Al₅Ag₄Ni (space group #6), substitutional silicon impurity at the aluminum site (site 1 of 5), substituted fraction x = 1/20
functional: r2SCAN meta-GGA
energy of substitution: 1.07 eV

Ge₂C (space group #4)
functional: optB86b-vdW
density of states within about 0.4 eV of the Fermi energy: 0.126 states/eV per atom

Ga₂CuTi₆ (space group #189), neutral titanium vacancy (13-fold site), supercell of 27 atoms
functional: DFT (PBEsol)
density of states within about 0.4 eV of the Fermi energy: 1.125 states/eV per atom

AlGaBN₃ (space group #9), neutral aluminum vacancy, supercell of 36 atoms
functional: DD-r2SCANH
computed largest gap near EF: 2.515 eV
net μ_spin per cell: 3 μ_B
maximum spin magnetic moment on a single atom: 0.604 μ_B

CuI₃ (space group #2), neutral iodine vacancy (site 2 of 3), supercell size: 32 atoms, chemical potential limit: Cu-rich
functional: r2SCAN meta-GGA
E_f: 0.21 eV

Al₅Ni₂Co₅ (space group #5), neutral cobalt vacancy (next to 2 Al, 8 Co and 2 Ni), 36 atoms per supercell, pure elements as reference
functional: PET-OMat-S (machine-learned potential)
E_f: 1.37 eV

ordered MoS₀.₅SeTe₀.₅ (space group #156), substitutional bismuth impurity at the tellurium site, substituted fraction x = 1/4
functional: DFT-LDA
remark: doubtful
net μ_spin per cell: 0.000 μ_B
maximum spin magnetic moment on a single atom: 0.000 μ_B

Na2Li2MgZnTe4 (space group Cm)
functional: DFT (PBEsol)
remark: doubtful
ε(0): 11.0

Cu₂Co (space group #139), (001) surface, 16.5 Å thick
functional: MEAM (force field)
surface energy σ: 1.39 J/m^2

NiPd₂Te₆ (space group #162)
functional: DFT (PBEsol)
remark: without LO-TO splitting
highest optical phonon frequency at Γ: 220 cm-1

BaPdCuSi (space group R3m), (11-20) surface, 6.3 Å film
functional: r2SCAN meta-GGA
average nearest-neighbor distance ⟨dNN⟩: 2.547 Å
film thickness t from the outermost nuclear positions: 5.006 Å
min. internuclear distance: 2.339 Å

TaTiC₂ (space group #10), substitutional tungsten impurity at the titanium site (site 2 of 2), substituted fraction x = 1/6
functional: r2SCAN meta-GGA
density of states within about 0.4 eV of the Fermi energy: 0.307 states/eV per atom

Sc₃NO₃ (space group #11)
functional: HSE12
computed energy gap: 2.85 eV

AlWNbTi (space group #216), neutral tungsten-on-titanium antisite defect, 32 atoms per supercell, pure elements as reference
functional: TPSS
remark: doubtful: it includes the strain energy of another functional's geometry
E_f: 1.34 eV

SnZrCa₂P₂N₂ (space group #10)
functional: DFT (PBEsol)
average volume per atom: 17.7 Å³ per atom

Al₂Ga₂N₃P (space group #35), neutral phosphorus-on-nitrogen antisite defect (site 2 of 2), 32 atoms per supercell, pure elements as reference
functional: DFT (PBEsol)
E_f: 1.30 eV

CuSrO₂ (space group #63), substitutional rubidium impurity at the strontium site, 12.5% Rb substitution
functional: DFT (PBEsol)
density of states within about 0.4 eV of the Fermi energy: 0.168 states/eV per atom

ordered AgCuAl₀.₅In₀.₅GaSe₂Te₂ (space group #5)
functional: DFT (PBEsol)
highest zone-center phonon frequency of the computed cell: 322.1 cm-1
mixing energy relative to AgCuAlGaSe₂Te₂ and AgCuInGaSe₂Te₂ in the C2 structure: 3.167 meV atom⁻¹

Mn2SbVO6 (space group P21/c), (010) surface, 5.4 Å film
functional: HSE06 hybrid DFT
remark: not the ground state
average nearest-neighbor distance ⟨dNN⟩: 1.846 Å
film thickness t from the outermost nuclear positions: 6.037 Å
min. internuclear distance: 1.616 Å

SnTi₂ (space group #139), neutral titanium-on-tin antisite defect, supercell size: 27 atoms, chemical potential limit: Sn-rich
functional: MACE-MPA-0 (machine-learned potential)
E_f: 1.33 eV

Ga₂CuIr₂FeHf₂ (space group #115), neutral iron vacancy, 32 atoms per supercell, pure elements as reference
functional: PET-OMat-S (machine-learned potential)
E_f: -0.02 eV

Ta₂HfC₂ (space group #71), (010) surface, 8.6 Å thick
functional: HSE06 hybrid DFT
remark: doubtful: it includes the strain energy of another functional's geometry
surface energy σ: 2.37 J/m^2

Hf4NbN4 (space group I4/m)
functional: r2SCAN meta-GGA
a-axis lattice constant: 7.050 Å
c lattice constant: 4.551 Å

AlCo₂Mn (space group #225), substitutional rhodium impurity at the cobalt site, substituted fraction x = 1/16
functional: PET-OMat-S (machine-learned potential)
energy of substitution: -0.47 eV